Formula  Space group  Case  Theory  V/N [Å³/atom]
GaAlCo4Fe2  P4/mmm, No. 123  1/1 superlattice  DFT (PBEsol)  11.1